crystal & case & theory & remark & isotropic part of the ¹¹⁵In hyperfine tensor [MHz] & smallest-magnitude eigenvalue of the In-115 hyperfine matrix [MHz] & ¹¹⁵In hyperfine coupling tensor principal component (intermediate in magnitude) [MHz] & principal ¹¹⁵In hyperfine coupling constant of greatest magnitude [MHz] \\
\hline
InGaZnO$_4$ in a low-density amorphous state at 5.53 g/cm³ & In atom (neighbours O at 2.13, 2.17 and 2.17 Å; H at 2.04 Å; nearest metal Ga at 3.35 Å; 2.04 Å from the defect) with the most spin in its sphere at an O vacancy holding one H (charge 0; as H on metal; the missing O was bonded to 4 In; nearest metals In at 2.2 Å, In at 2.3 Å, In at 2.6 Å, In at 2.7 Å and Ga at 3.6 Å) & HSE06 on r2SCAN geometries & not checked against measurements; a learned potential made the glass; this method's Ga and In couplings were 30 to 70% too small in two measured radicals; the isotropic part lacks core polarization; this form is never the stable one in HSE06 & 6664 & 6584 & 6594 & 6815 \\
amorphous oxide with a metal composition of In:Ga:Zn = 2:1:1 & In atom (neighbours O at 2.12, 2.15, 2.16, 2.17, 2.32 and 2.43 Å; nearest metal Ga at 3.02 Å; 4.3 Å from the defect) at an O vacancy holding one H (charge 0; as H on metal; the missing O was bonded to 3 In and 1 Zn; nearest metals In at 2.0 Å, In at 2.1 Å, In at 2.4 Å, Zn at 2.5 Å and Zn at 3.5 Å) & LAK on r2SCAN geometries & not checked against measurements; a learned potential made the glass; it may ionize in a larger cell; the isotropic part lacks core polarization; this form is never the stable one in HSE06 & 102 & 99.0 & 102 & 104 \\
amorphous oxide with a metal composition of In:Ga:Zn = 1:1:2 & In atom (neighbours O at 2.06, 2.09, 2.11, 2.17 and 2.19 Å; nearest metal Ga at 3.17 Å; 4.07 Å from the defect) at an O vacancy with one H 4.0 Å away (charge 0; as H on metal; the missing O was bonded to 2 In and 2 Zn; the metals nearest to the vacant site are Ga at 1.8 Å, In at 2.0 Å, Zn at 2.1 Å, Zn at 2.8 Å and Zn at 3.3 Å) & DFT (r2SCAN) & not checked against measurements; a learned potential made the glass; this method's Ga and In couplings were 30 to 70% too small in two measured radicals; the isotropic part lacks core polarization; this form is never the stable one in HSE06 & 61.4 & 59.6 & 59.7 & 64.9 \\